When hexagonal DyInO3 (space group P6_3cm) is calculated with DFT (r2SCAN), the ion-clamped dielectric constant is 4.08.

Experimentally, MgAl2O4 (Fd-3m) has an electronic permittivity of 3 (square of refractive index). We ran r²SCAN0 on calcium ferrite-type MgAl2O4 (space group Pnma) and found that its ion-clamped dielectric constant is 2.95, its frequency of the lowest Γ-point optical mode is 120 1/cm and its frequency of the highest optical mode at the Γ point (LO–TO splitting included) is 931 1/cm.

When orthorhombic ordered ZnTe0.25S0.75 (space group Pmn2_1) is calculated with HSEsol, the ion-clamped dielectric constant is 5.83, the frequency of the lowest Γ-point optical mode is 56 1/cm and the frequency of the highest optical mode at the Γ point (LO–TO splitting included) is 345 1/cm.

When orthorhombic Y3GaO6 (space group Cmc2_1) is calculated with DFT (r2SCAN), the ion-clamped dielectric constant is 3.85.

We ran HSE06, on the structure from r²SCAN on monoclinic Sr4V4O11 (space group C2) and found that its ion-clamped dielectric constant is 4.47.

We ran DFT (r2SCAN) on zircon-type ScVO4 (space group I41/amd) and found that its ion-clamped dielectric constant is 4.67, its frequency of the lowest Γ-point optical mode is 104 1/cm, its frequency of the highest optical mode at the Γ point (LO–TO splitting included) is 975 1/cm and its mean polar phonon frequency is 229 1/cm.

When cubic ordered CdTe0.25Se0.75 (space group P-43m) is calculated with B3LYP, the ion-clamped dielectric constant is 6.74, the frequency of the lowest Γ-point optical mode is 45 1/cm and the frequency of the highest optical mode at the Γ point (LO–TO splitting included) is 186 1/cm.

We ran DFT (r2SCAN) on monoclinic ordered In0.75Ga0.25N (space group Cm) and found that its ion-clamped dielectric constant is 8.22, its frequency of the lowest Γ-point optical mode is 90 1/cm, its frequency of the highest optical mode at the Γ point (LO–TO splitting included) is 636 1/cm and its highest principal value of the static permittivity tensor ε(0) is 14.0.

When monoclinic Sr9Cu2Zn4O14 (space group C2/m) is calculated with DFT (r2SCAN), the ion-clamped dielectric constant is 3.92, the frequency of the lowest Γ-point optical mode is 67 1/cm, the frequency of the highest optical mode at the Γ point (LO–TO splitting included) is 677 1/cm, the lowest polar phonon frequency is 80 1/cm and the birefringence Δn at zero frequency is 0.17.

When orthorhombic Cd3MnTe4 (space group Pmm2) is calculated with PBEsol+U, on the structure from r²SCAN+rVV10, the ion-clamped dielectric constant is 8.22.

We ran r²SCAN+U on double perovskite Ba2MgMoO6 and found that its ion-clamped dielectric constant is 4.49, its lowest optic-mode frequency ω_opt,min is 122 1/cm, its frequency of the highest optical mode at the Γ point (LO–TO splitting included) is 781 1/cm, its refractive index for light polarised along the slowest principal axis is 2.12 and its largest principal Born effective charge of Mo is 6.64 e.

We ran HSE06, on the structure from r²SCAN+U on orthorhombic La3FeO6 (space group Cmc2_1) and found that its ion-clamped dielectric constant is 3.95.

We ran r²SCAN0 on monoclinic Ba5Si8O21 (space group C2/c) and found that its ion-clamped dielectric constant is 2.52, its frequency of the lowest Γ-point optical mode is -55 1/cm and its frequency of the highest optical mode at the Γ point (LO–TO splitting included) is 1237 1/cm.

We ran r²SCANh on monoclinic Ag2HgSiSeS3 (space group Cm) and found that its ion-clamped dielectric constant is 6.56, its frequency of the lowest Γ-point optical mode is 22 1/cm and its frequency of the highest optical mode at the Γ point (LO–TO splitting included) is 532 1/cm.

When tetragonal Al2GeS (space group I-42d) is calculated with r²SCANh, the ion-clamped dielectric constant is 8.46, the frequency of the lowest Γ-point optical mode is 106 1/cm and the frequency of the highest optical mode at the Γ point (LO–TO splitting included) is 435 1/cm.

When rhombohedral AlGeTe3 (space group R-3) is calculated with DFT (r2SCAN), the ion-clamped dielectric constant is 10.56.